Simulation summary

Calculations on a vanadium substitutional on Ti in anatase TiO$_2$ (μ$_{tot}$(q = +1) = 0 μB, μ$_{tot}$(q = 0) = 1 μB) with DD-r2SCAN (remark: such values missed their lab check) yield a vertical emission energy for radiative electron capture at charge state +1 of 0.66 eV and a vertical absorption energy for exciting an electron from the defect at charge 0 to the conduction band of 2.69 eV.